Calculated properties

r2SCAN+rVV10 gives (SiO2)0.831(Al2O3)0.093(ZrO2)0.077 glass (remark: a learned potential made the glass) a mass density of 2.468 g/cm³, a modulus of elasticity in tension of 67.7 GPa, a mean coordination of the cations of 4.03, a mean bond length ⟨d⟩ of 1.671 Å and an E_form of -3.01 eV per atom.
r2SCAN+rVV10 gives (Ta2O5)0.333(HfO2)0.485(Y2O3)0.182 glass (remark: a learned potential made the glass) a mass density of 7.949 g/cm³, a modulus of elasticity in tension of 114 GPa, a mean coordination of the cations of 6.21, a mean bond length ⟨d⟩ of 2.108 Å and an E_form of -3.45 eV per atom.
r2SCAN+rVV10 predicts that Ge43As26Te31 glass (remark: a learned potential made the glass) has a mass density of 5.265 g/cm³, a modulus of elasticity in tension of 32.3 GPa, an average atomic coordination of 3.13, a mean bond length ⟨d⟩ of 2.578 Å and an E_form of 0.0897 eV per atom.
r2SCAN+rVV10 gives (Y2O3)0.67(La2O3)0.33 glass (remark: a learned potential made the glass) a mass density of 5.428 g/cm³, a modulus of elasticity in tension of 96.1 GPa, a mean coordination of the cations of 6.04, a mean bond length ⟨d⟩ of 2.338 Å and an E_form of -3.74 eV per atom.
r2SCAN+rVV10 predicts that Ge25Sb10Se65 glass (remark: a learned potential made the glass) has a mass density of 4.407 g/cm³, a modulus of elasticity in tension of 16.0 GPa, an average atomic coordination of 2.61, a mean bond length ⟨d⟩ of 2.438 Å and an E_form of -0.206 eV per atom.
r2SCAN+rVV10 gives (SiO2)0.729(B2O3)0.105(GeO2)0.166 glass (remark: a learned potential made the glass) a mass density of 2.338 g/cm³, a modulus of elasticity in tension of 43.6 GPa, a mean coordination of the cations of 3.81, a mean bond length ⟨d⟩ of 1.603 Å and an E_form of -2.70 eV per atom.
r2SCAN+rVV10 gives amorphous Si64Ge31P5 oxide (remark: a learned potential made the glass) a mass density of 2.707 g/cm³, a modulus of elasticity in tension of 60.3 GPa, a mean coordination of the cations of 4.01, a mean bond length ⟨d⟩ of 1.658 Å and an E_form of -2.54 eV per atom.
r2SCAN+rVV10 predicts that amorphous As40Ge11Te49 (remark: a learned potential made the glass) has a mass density of 5.266 g/cm³, a modulus of elasticity in tension of 20.0 GPa, an average atomic coordination of 2.63, a mean bond length ⟨d⟩ of 2.605 Å and an E_form of 0.0897 eV per atom.
r2SCAN+rVV10 predicts that amorphous Zn43In37Si20 oxide (remark: a learned potential made the glass) has a mass density of 5.450 g/cm³, a modulus of elasticity in tension of 94.7 GPa, a mean coordination of the cations of 4.70, a mean bond length ⟨d⟩ of 2.003 Å and an E_form of -1.99 eV per atom.
r2SCAN+rVV10 gives Si0.7Ca0.3O1.258N0.295 glass (remark: a learned potential made the glass) a mass density of 2.680 g/cm³, a modulus of elasticity in tension of 86.3 GPa, a mean coordination of the cations of 4.63, a mean bond length ⟨d⟩ of 1.964 Å and an E_form of -2.71 eV per atom.
r2SCAN gives non-crystalline W64Ta36 (remark: a learned potential made the glass) a mass density of 17.61 g/cm³, an average atomic coordination of 12.8, a mean bond length ⟨d⟩ of 2.926 Å and an E_form of 0.278 eV per atom.
a learned potential predicts that Ge18As41Te34.4S6.6 glass has a mass density of 4.902 g/cm³, an atomic density (N) of 32.86 atoms/nm³ and an average coordination number Z of 2.827.
r2SCAN+rVV10 gives amorphous Si12Se88 (remark: a learned potential made the glass) a mass density of 3.896 g/cm³, a modulus of elasticity in tension of 11.6 GPa, an average atomic coordination of 2.24, a mean bond length ⟨d⟩ of 2.331 Å and an E_form of -0.0816 eV per atom.
r2SCAN+rVV10 gives Al0.8La0.2O0.879N0.414 glass (remark: a learned potential made the glass) a mass density of 3.962 g/cm³, a modulus of elasticity in tension of 138 GPa, a mean coordination of the cations of 4.64, a mean bond length ⟨d⟩ of 2.036 Å and an E_form of -2.67 eV per atom.
a learned potential predicts that (Al2O3)0.355(SiO2)0.582(La2O3)0.064 glass has a mass density of 2.937 g/cm³, an atomic density (N) of 73.87 atoms/nm³ and an average cation CN of 4.412.
r2SCAN+rVV10 predicts that amorphous In41Sn23Zn22W14 oxide (remark: a learned potential made the glass) has a mass density of 6.686 g/cm³, a modulus of elasticity in tension of 98.6 GPa, a mean coordination of the cations of 5.44, a mean bond length ⟨d⟩ of 2.071 Å and an E_form of -1.84 eV per atom.